We ran r2SCAN on HSE06 geometries on a vacancy of Al in alpha-Al2O3 in R-3c (charge -1, spin 1, about C1 symmetry, nucleus: O with 3 Al at 1.77 to 1.84 Å, 3.12 Å from the atom with the most spin) (remark: the sign means little, as η is near 1) and found that its quadrupole coupling eQVzz/h of ¹⁷O is -1.17 MHz.
When Ga on Zn's site next to Zn on Ga's site in InGaZnO4 in P2/m (Ga and Zn ordered in rows, charge +1, spin 1/2, about C1 symmetry, nucleus: O with 3 Zn at 1.96 to 2.01 Å and 1 Ga at 2.01 Å, 2.59 Å from the atom with the most spin) is calculated with r2SCAN on HSE06 geometries, the quadrupole coupling eQVzz/h of ¹⁷O is -2.86 MHz and the net spin on the atom (in its Voronoi cell) is 0.121 electrons.